Calculated properties

[r2SCAN-D4//ωB97X-D3(BJ)] electron-impact ion-pair formation from gas-phase BF(NH2) giving B(NH2)⁺ and F⁻ (remark: not checked against measurements): thermochemical threshold energy at 0 K = 11.28 eV
[ωB97M-V//ωB97X-D3(BJ)] the gas-phase dissociative electron attachment e⁻ + SiClI3 → SiI3⁻ + Cl (remark: not checked against measurements): thermochemical threshold energy at 0 K = 1.01 eV